{"compound": "monoclinic C6H18Br2N2Pd", "space_group": "C2/m", "system": "on the lattice of C6H18Cl2N2Pd", "method": "HSE12s", "theoretical smallest direct gap [eV]": 3.841}
{"compound": "monoclinic Ag1 Cd1 S2 Tl1", "space_group": "P2/c", "method": "evGW@r2SCAN", "theoretical smallest direct gap [eV]": 2.720}